{"formula": "YCrAl3", "sg": "#62", "xc": "DFT-PBE", "a [Å]": 8.468, "lattice parameter b [Å]": 4.099, "lattice constant c [Å]": 10.96}
{"formula": "Sr2HfZrO6", "sg": "#87", "case": "-0.5% (001) biaxial strain", "xc": "DFT (LDA)", "hole eff. mass (directional harmonic avg.) [m₀]": 2.304}
{"formula": "AlIn3Sb2As2", "sg": "#6", "xc": "DFT-PBEsol", "heat of formation [eV/atom]": -0.1}
{"formula": "GaAlPSb", "sg": "#25", "case": "at the lattice parameters of GaAlAsSb", "xc": "DFT-PBEsol", "mean nearest-neighbour (NN) spacing [Å]": 2.513, "⟨dNN⟩ (P site, 4-fold coordination) [Å]": 2.472}
{"formula": "holmium oxide telluride", "sg": "#164", "xc": "DFT-PBEsol", "ρ_calc [g/cm3]": 8.765, "mean nearest-neighbour (NN) spacing [Å]": 2.441, "a [Å]": 3.801, "lattice constant c [Å]": 7.410, "⟨dNN⟩ (Te site, 6-fold coordination) [Å]": 3.191}
{"formula": "MoReSe3S", "case": "freestanding sheet, uniaxial ε = -1.2% along the shortest lattice translation", "xc": "DFT (LDA)", "calculated Eg [eV]": 0.0}
{"formula": "LaYTa2O8", "sg": "P2", "xc": "DFT-PBE", "conduction-band effective mass [m₀]": 1.80}
{"formula": "Ti2WSi2Ge4", "sg": "#5", "case": "uniaxial [010] strain of +2.4%, laterally clamped", "xc": "DFT (LDA)", "electronic density of states near the Fermi level (within about 0.2 eV) [states/eV per atom]": 0.319}
{"formula": "Cu3AgI4", "sg": "#215", "xc": "PBE+D3(BJ)", "remark": "doubtful: it includes the strain energy of another functional's geometry", "heat of formation [eV/atom]": -0.3}
{"formula": "ZrMoSe4", "case": "freestanding sheet, in-plane uniaxial ε = +1%, ⊥ shortest lattice translation", "xc": "DFT-PBEsol", "calculated Eg [eV]": 0.0}
{"formula": "GeSiN2O", "sg": "P21", "case": "+2% biaxial strain in the (100) plane, other dimensions held", "xc": "DFT-PBE", "calculated minimum direct band gap [eV]": 3.223}
{"formula": "MoSeTe", "case": "freestanding sheet, +2.4% in-plane uniaxial strain perpendicular to the shortest lattice vector, other dimensions fixed", "xc": "DFT-PBE", "electron affinity χ [eV]": 4.0}